Compound, Space group, System, Method, Remark, Result
CuNiFeGd, #160, -, GGA-PBEsol, -, phonon-limited resistivity at 300 K along the best direction 71.98 μΩ cm; mean spin polarisation of a current that phonons alone scatter -74 %; size of the mean spin polarisation of a current that phonons alone scatter 74 %; largest spin polarisation along any direction of a current that phonons alone scatter 74 %
Ti2ZrO3, #189, -, r2SCAN+U, -, bulk modulus 183 GPa
ZrRu2Si, #225, -, "Meep, on r2SCAN with the gap of HSE06", -, wire-grid extinction ratio at 365 nm 38.6 dB; wire-grid transmittance at 365 nm 58 %
ErHf3Ru4, Im-3m, (100) surface, r²SCAN, -, work function 3.73 eV
GaHg3CuTe5, #20, temperature: 300, r2SCAN+rVV10, without scattering by electrons, lattice thermal conductivity in its best direction at 300 K by the Boltzmann equation in r2SCAN 0.83 W/(m K); mean lattice thermal conductivity with one isotope of each element at 300 K by the Boltzmann equation in r2SCAN 0.65 W/(m K); lattice thermal conductivity along a at 300 K by the Boltzmann equation in r2SCAN 0.73 W/(m K); lattice thermal conductivity along b at 300 K by the Boltzmann equation in r2SCAN 0.39 W/(m K); lattice thermal conductivity along c at 300 K by the Boltzmann equation in r2SCAN 0.83 W/(m K)
MgBaSi, #129, -, HSE, -, computed band gap 0.00 eV
AlAgGeTe4, #82, temperature: 300, r2SCAN+rVV10, -, lattice thermal conductivity along c at 300 K by the Boltzmann equation in r2SCAN 2.57 W/(m K)
Mo4Tl2O13, #146, temperature: 300, r2SCAN+U, -, lattice thermal conductivity in its best direction at 300 K by the Boltzmann equation in r2SCAN+U 0.85 W/(m K); mean lattice thermal conductivity with one isotope of each element at 300 K by the Boltzmann equation in r2SCAN+U 0.69 W/(m K); share of the heat-carrying phonons' scattering that is by four-phonon collisions at 300 K by the Boltzmann equation in r2SCAN+U 16.0 %; free path beyond which half of the heat is carried at 300 K by the Boltzmann equation in r2SCAN+U 2.1 nm; lattice thermal conductivity along a at 300 K by the Boltzmann equation in r2SCAN+U 0.85 W/(m K); lattice thermal conductivity along b at 300 K by the Boltzmann equation in r2SCAN+U 0.85 W/(m K)
Al3GaO6, #2, -, r²SCAN, -, density 4.27 g/cm³; energy above competing phases 12 meV/atom; cohesive energy 6.06 eV/atom
Ga2CoV, #62, -, r²SCAN, -, magnetic moment 0.00 μB per atom
W4Li2O8I3Br7, #2, -, r²SCAN, -, computed least direct gap 0.43 eV
Ir3Ge, #140, -, r²SCAN, -, density 18.89 g/cm³; energy above competing phases 71 meV/atom; cohesive energy 6.41 eV/atom; states at Fermi level 0.58 per eV per atom
BAsO3, Fdd2, -, r²SCAN, -, volume 13.2 Å³ per atom
MgSb2, #98, temperature: 300, "derived from AMSET without the carriers' screening of phonons (r2SCAN's bands fitted to HSE06's, with spin-orbit coupling), and from the phonons' Boltzmann equation (r2SCAN+rVV10)", -, peak figure of merit with electrons at 900 K for the lattice scaled from 300 K 2.10
CdSb2O4, #11, -, r2SCAN+rVV10, -, volume 15.9 Å³ per atom
CuGe2, Fm-3m, (210) surface, r²SCAN, -, surface energy 0.61 J/m²